Computed values

Formula	Space group	System	Method	Remark	Result
SiC	Cm	neutral silicon monovacancy (V_Si) (site 5 of 5), periodic cell with 30 atoms	WC	doubtful	mean density of states in a window of roughly ±0.4 eV centred on EF 0.084 states/eV per atom
GaAl4As4P	I-4	-	r²SCAN	doubtful: it includes the strain energy of another functional's geometry	ΔH_mix relative to GaAl4As5 (I-4) and GaAl4P5 (I-4) -0.515 meV atom⁻¹
GeSSe	P3m1	freestanding sheet, 2 layers thick	PBE+D3(BJ)	doubtful	work function φ 5.92 eV
Al3V3C4O4	Pm	oxygen-site fluorine (F_O) (next to 3 V), 12.5% F doping	GGA-PBE	-	cell parameter a 7.543 Å; lattice parameter b 3.284 Å; unit-cell parameter c 7.859 Å; average distance from the impurity site to the 3 nearest atoms 2.050 Å; per-atom volume change ΔV/V0 0.711 %
Au3CuBi2In2Sn	P3m1	-	PBE+D3(BJ)	-	calculated energy band gap 0.00 eV
2H-WTe2	P63/mmc	freestanding sheet, 4 layers thick	GGA-PBE	-	E_vac − E_VBM 4.61 eV
cubic ZnS	-	sulfur-site phosphorus (P_S), 1 out of 16	PBE+D3(BJ)	doubtful: it includes the strain energy of another functional's geometry	ΔE_sub 2.67 eV
ReMoS2Te2	P3m1	tellurium-site bismuth (Bi_Te) (next to 3 Re), 1 out of 8	optB88-vdW	doubtful: it includes the strain energy of another functional's geometry	ΔE_sub -0.11 eV
rutile-type RhO2	-	oxygen-site chlorine (Cl_O), 1 out of 16	GGA-PBE	-	ΔE_sub 2.26 eV
Pd2GeSi	Pmc21	(010) surface, 18.5 Å film	GGA-PBE	-	mean density of states in a window of roughly ±0.2 eV centred on EF 0.379 states/eV per atom
ordered AlAs0.8Sb0.2	I-4m2	-	GGA-PBEsol	-	Hill shear modulus 36.58 GPa; Hill-averaged Young's modulus 93.03 GPa; elastic constant C11 124.5 GPa; elastic constant C12 28.47 GPa; elastic constant C13 51.25 GPa
Ga2Te3 (0 1 0)	Cc	14.2 Å thick	HSE06@PBE	-	calculated direct band gap 0.953 eV
cubic BaSnO3	Pm-3m	Tl substituting for Ba, 1 in 8	GGA-PBEsol	-	total spin moment per cell 0.926 Bohr magnetons; maximum atom-resolved spin moment 0.297 Bohr magnetons
RuCuAl4 (11-20)	R-3m	8.2 Å thick	r²SCAN	doubtful: it includes the strain energy of another functional's geometry	surface energy σ 1.46 J/m^2
AlYO3 (11-20)	P3m1	9.9 Å thick	GGA-PBE	-	E_vac − E_VBM 4.64 eV
Li2Co3NbO8	R-3m	neutral cobalt monovacancy (V_Co), periodic cell with 28 atoms	GGA-PBEsol	-	total spin moment per cell 3.001 Bohr magnetons; maximum atom-resolved spin moment 0.552 Bohr magnetons